Calculated properties

Formula; Space group; Case; Method; Remark; Surface energy [J/m2]
Pt2Sn3; P63/mmc, No. 194; (0001) facet, d_slab = 13.0 Å; DFT (LDA); doubtful: it includes the strain energy of another functional's geometry; 1.0